First-principles data

RuCpEt(CO)2 adsorbed on dried amorphous SiO2, with strained, exposed Si and 1.4 free OH per nm², coverage 0.69 per nm², intact / rev-vdW-DF2//r2SCAN+rVV10 (remark: the same calculation in r2SCAN+rVV10 missed its lab check; one small patch, and a learned potential made the glass; the surface is metastable, as it has a lower form) / adsorption energy (negative if bound) -0.78 eV